Computed values

AgPSr2 (R-3m, #166) / PBEsol / mean atomic volume 31.6 Å³ per atom
TaN (P-62m), at 8 GPa / HSE06 / electronic density of states near the Fermi level (within about 0.2 eV) 0.065 states/eV per atom
C2Hf3Si2Ti (P3m1, #156) / PBEsol / intrinsic resistivity at 300 K 21.0 micro-ohm cm
O6PbSb2 (C2/m, #12), constrained to the PbV2O6 lattice / evGW0@r²SCAN / calculated direct gap Eg,dir 2.729 eV
Hg3BeSe2Te2 (R3m) / HSE06 / mean atomic volume 29.2 Å³ per atom
Al2AsSb (R3m) / TASK / calculated energy band gap 1.66 eV
As4GeMg2Si (I-4, #82) / WC / ΔHf -0.26 eV per atom
HfSTe7Zr3 (P3m1, #156) / HISS+SOC / electronic density of states near the Fermi level (within about 0.4 eV) 0.161 states/eV per atom